cubic Fr2AgSbI6 (Fm-3m) was studied in r²SCAN+rVV10, where its volume equals 42.5 Å³/atom.

monoclinic BaSr6Ca (C2/m) was studied in r2SCAN, where its nearest neighbours (Sr–Sr) equals 4.14 Å, its nearest neighbours (Sr–Ca) equals 4.18 Å and its nearest neighbours (Ba–Ba) equals 4.31 Å.